## reaction Hf(HN(CH3)2)(N(CH3)2)CpN* → Hf(N(CH3)2)CpN* + HN(CH3)2* on Hf/N-terminated HfN(100)
rev-vdW-DF2 results
remark: this method puts whole depositions too far uphill
ΔE_rxn (species adsorbed separately): -0.36 eV

## decomposition of surface-bound CH3CH2I to surface-bound C2H5 and iodine adatom on Pt(111)
rev-vdW-DF2 results
remark: not checked against measurements
ΔE_rxn (species adsorbed separately): -1.19 eV

## otherwise clean 2×1-reconstructed Ge(001) under an in-plane strain of −3.0%, reaction BH2* → BH* + H* (decomposition of an adsorbed fragment; the group's H moves to a surface Ge atom that is two bonds from its site, and its B atom bonds to a surface Ge atom that is bonded to its site) at the two atoms of one dimer (Ge-BH2 and Ge-H), 2.41 nm² supercell
RPBE//r²SCAN+rVV10 results
remark: not checked against measurements; the surface rearranged as it relaxed
ΔE_r to the product at the lowest-energy site found: -0.03 eV

## Rh–F bond scission in RhF* to give Rh* and F* on Zn-modified Rh(111) (11.9 Zn adatoms per nm²), supercell area of 1.01 nm²
optB88-vdW//rev-vdW-DF2 results
remark: this method puts whole depositions too far uphill; the surface itself rearranges; the layer rearranges into a higher form than its reference, and a lower one may exist
ΔE_rxn (species adsorbed separately): -0.22 eV

## loss of H from adsorbed AlH(N(CH3)3) to adsorbed Al(N(CH3)3) plus adsorbed H on NiAl(100) (Al termination)
optB88-vdW//rev-vdW-DF2 results
remark: this method puts whole depositions too far uphill
ΔE_rxn (species adsorbed separately): -0.40 eV

## bond-breaking step CH3NC(CH2)NCH2* → CH3NC(CH2)N* + CH2* on the Al/Cu-terminated (101) slab of θ-CuAl2
RPBE//rev-vdW-DF2 results
remark: not checked against measurements
ΔE_rxn (species adsorbed separately): -0.17 eV

## decomposition of surface-bound CHC(O)CHC(CH)O to surface-bound CHC(O)CC(CH)O and hydrogen adatom on Ir(100)
optB88-vdW//rev-vdW-DF2 results
remark: not checked against measurements
ΔE_rxn (species adsorbed separately): -0.41 eV

## otherwise clean GaAs(110) under +1.5% in-plane strain, reaction H* + H* → H2(g) (recombinative desorption) at two bonded surface atoms (Ga-H and As-H), 1.39 nm² supercell
ωB97M-V//r²SCAN+rVV10 results
remark: not checked against measurements
ΔE_rxn (separated products): 0.25 eV
reaction energy ΔE before by-product desorption, products adsorbed: 0.14 eV
desorption energy of the volatile product: 0.11 eV

## elementary step *WBr5 + *AlH2 → *WBr4 + *AlH2Br on the W(110) surface
RPBE//rev-vdW-DF2 results
remark: this method puts whole depositions too far uphill
ΔE_rxn (species adsorbed separately): -1.13 eV

## the reaction SiHOCH(CH3)2* → SiOCH(CH3)2* + H* on Si/Ti-terminated Ti5Si3(0001)
rev-vdW-DF2 results
remark: not checked against measurements; the program warned about an electronic state
ΔE_rxn (species adsorbed separately): -0.59 eV

## reaction BH3* + I* → BH2* + HI* on Mo(110) precovered with 6.2 I per nm², supercell area of 1.12 nm²
optB88-vdW//rev-vdW-DF2 results
remark: not checked against measurements
ΔE_rxn (species adsorbed separately): 1.79 eV

## reaction Zr(CH3)Cp2* → Zr(CH3)(Cp)* + (Cp)* on Al-terminated D023-ZrAl3(110)
rev-vdW-DF2 results
remark: this method puts whole depositions too far uphill
ΔE_rxn (species adsorbed separately): -0.37 eV

## dissociation of adsorbed C2H5 into CH3CH* and H* on Al-terminated Ni2Al3(10-11)
RPBE//rev-vdW-DF2 results
remark: not checked against measurements
ΔE_rxn (species adsorbed separately): 0.02 eV

## clean Si0.5Ge0.5(001)-(2×1) with a_in-plane = a_Si (ε = −2.0%), reaction BH3(g) → BH2* + H* (dissociative adsorption; BH2 goes to the Ge atom and H to the Si atom) at the two atoms of one dimer (bare Si and bare Ge), 2.36 nm² supercell
RPBE//r²SCAN+rVV10 results
remark: not checked against measurements; one random arrangement of the alloy; other bonds change too
reaction energy relative to the separated reactants: -1.23 eV

## splitting of CCHCHCC* into CHCHC* and C2* on the scandium/silicon-terminated (010) face of ScSi (c the shortest axis, b the longest)
RPBE//rev-vdW-DF2 results
remark: not checked against measurements
ΔE_rxn (species adsorbed separately): -0.22 eV

## SiH2CH3* → SiHCH3* + H* on Si-terminated HfSi(210) (b < c < a)
RPBE//rev-vdW-DF2 results
remark: not checked against measurements
ΔE_rxn (species adsorbed separately): 0.16 eV

## HfSiO4 (amorphous), reaction Si-O + HCl → Si-Cl + H-O of one molecule with one Si-O bond, for cleavage of an individual 1.57 Å Si–O bond chosen for a low-lying transition state, target Si bearing 4 O, departing O shared by 1 Si and 1 Hf, bridging angle 163°
PBE0-D3(BJ) on r²SCAN+rVV10 geometries results
remark: the same calculation in r2SCAN+rVV10 missed its lab check on reaction energies; a learned potential made the glass; other bonds change too; the search is unsure in glasses with a metal; the molecule splits at another bond first; the attacked bond doesn't fully break
E(product) − E(empty glass) − E(free molecule): 0.63 eV

## otherwise H-terminated Ge(001)-(2×1), reaction CH3* + H* → CH4(g) (recombinative desorption) at the two atoms of one dimer (Ge-CH3 and Sn-H), 2.56 nm² supercell
HSE06-D3(BJ)//r²SCAN+rVV10 with a ωB97M-V cluster correction results
remark: not checked against measurements; the surface rearranged as it relaxed
ΔE_rxn (separated products): 0.82 eV
reaction energy ΔE before by-product desorption, products adsorbed: 0.59 eV
desorption energy of the volatile product: 0.23 eV

## dissociation of adsorbed SiClI3 into SiI3* and Cl* on Si-terminated Mo5Si3(110)
r²SCAN+rVV10//rev-vdW-DF2 results
remark: not checked against measurements
ΔE_rxn (species adsorbed separately): -0.22 eV

## hydroxylated hexagonal La2O3(0001), with 10.0 OH per nm², reaction O-H* + O-ZrCl3* → (O)2ZrCl2* + HCl (later ligand exchange; following O-H* + ZrCl4 → O-ZrCl3* + HCl; the grafted Zr is bonded to one O and two OH of the surface), 1.20 nm² cell
rev-vdW-DF2//r²SCAN+rVV10 results
remark: not checked against measurements
reaction energy including product desorption, at the best site found: 1.64 eV

## (100) silicon with a 2×1 dimer reconstruction and every dimer atom singly H-terminated, etch step (*Si)2(*SiH)SnH + H(g) → (*Si)(*SiH)SnH2 + *Si• (H• breaking the Sn-Si back bond, from the Sn side; Sn in place of the reacting Si atom), cell area 1.18 nm²
RPBE//r²SCAN+rVV10 results
remark: not checked against measurements
reaction energy from separated reactants to product: -0.76 eV

## SiH3Cl* → SiH3* + Cl* on Ni/Si-terminated NiSi(111) with 1.9 EtCp/nm² preadsorbed, supercell area of 1.54 nm²
r²SCAN+rVV10//rev-vdW-DF2 results
remark: not checked against measurements; an adsorbed state may be short-lived
ΔE_rxn (species adsorbed separately): -1.27 eV

## Ru(C6H6)* → Ru* + C6H6* (RuAl(100), Al-terminated, precovered with 9.3 Al nm⁻²), supercell area of 1.07 nm²
optB88-vdW//rev-vdW-DF2 results
remark: this method puts whole depositions too far uphill
ΔE_rxn (species adsorbed separately): 0.61 eV

## (0001)-oriented β-Si3N4 covered by NH2 and NH species at respective areal densities of 6.0 and 6.0 per nm², etch step (*N)2(*NH)TiF + HCl(g) → (*N)2TiClF···*NH2 (HCl adding across the Ti-N back bond (to *NH); Ti in place of the reacting Si atom), cell area 1.50 nm²
r²SCAN+rVV10 results
remark: not checked against measurements
reaction energy from separated reactants to product: -0.96 eV

## surface step Al(CH3)3(ads) → Al(CH3)2(ads) + CH3(ads) on Al/Co-terminated CoAl(110) with a preadsorbed CH2CHCH2 coverage of 3.3 nm⁻², supercell area of 0.91 nm²
RPBE//rev-vdW-DF2 results
remark: this method puts whole depositions too far uphill
ΔE_rxn (species adsorbed separately): -1.14 eV

## Al2SiO5 (amorphous), reaction Al-O + HCl → Al-Cl + H-O of one molecule with one Al-O bond, one typical site: 1.75 Å bond, attacked Al with 4 O neighbors, leaving O with 1 Si and 2 Al neighbors, angles to the bond 116° and 150°
rev-vdW-DF2 on r²SCAN+rVV10 geometries results
remark: the same calculation in r2SCAN+rVV10 missed its lab check on reaction energies; a learned potential made the glass; other bonds change too; the search is unsure in glasses with a metal; the attacked bond doesn't fully break
E(product) − E(empty glass) − E(free molecule): 2.17 eV

## phosphosilicate glass with one P to eight Si (modelled as Si32P4O74), reaction P-O + HBr → P-Br + H-O of one molecule with one P-O bond, mean over 3 typical bonds
r²SCAN on r²SCAN+rVV10 geometries results
remark: the same calculation in r2SCAN+rVV10 missed its lab check on reaction energies; the glass is a bond-switching model
E(product) − E(empty glass) − E(free molecule): 1.30 eV

## reaction Cu(CF3C(O)CC(CF3)O)(cod)* → Cu(cod)* + CF3C(O)CC(CF3)O* on Cu(111), cod: 1,5-cyclooctadiene
RPBE//rev-vdW-DF2 results
remark: this method puts whole depositions too far uphill
ΔE_rxn (species adsorbed separately): -0.39 eV

## amorphous SiO2 with 4.1 OH per nm², etch step (*O)3Si(OH) + HF(g) → (*O)2SiF(OH) + *OH (HF breaking the Si-O back bond, with a neighbouring group of the surface as the proton's relay), at a site where one Si atom starts bonded to O at 1.60, O at 1.63, O at 1.64, O at 1.64 Å, 1.45 nm² cell
RPBE//r²SCAN+rVV10 results
remark: not checked against measurements; one patch of a glass that a learned potential made; one site of one small amorphous model; the surface is metastable, as it has a lower form
reaction energy from the separated reactants to the product: 0.32 eV
minimum ΔE_rxn over the sites sampled (separated reactants → product): -1.27 eV

## InGaZnO4 (amorphous), reaction Ga-O + H2O → Ga-OH + H-O of one molecule with one Ga-O bond, one scissile bond (1.91 Å, chosen for a low TS), attacked Ga center bound to 5 O, leaving-group O to 2 Ga and 1 In at 104° and 105° to the scissile bond
PBE0-D3(BJ) on r²SCAN+rVV10 geometries results
remark: the same calculation in r2SCAN+rVV10 missed its lab check on reaction energies; a learned potential made the glass; other bonds change too; the search is unsure in glasses with a metal
E(product) − E(empty glass) − E(free molecule): -0.48 eV

## the reaction CHCHCCHCCHCH* → CHCHCCHC* + C2H2* on Al/Cu-terminated η2-CuAl(001) (axes b < c < a)
optB88-vdW//rev-vdW-DF2 results
remark: not checked against measurements
ΔE_rxn (species adsorbed separately): 1.02 eV

## clean monoclinic WO3(001), reaction H2 → H* + H* (dissociative adsorption), 1.08 nm² supercell
rev-vdW-DF2//r²SCAN+rVV10 results
remark: not checked against measurements; charge probably enters the slab's conduction band, so it's sensitive to the k-mesh and method
best-site reaction energy, separated reactants to product (best of the sites found): -0.41 eV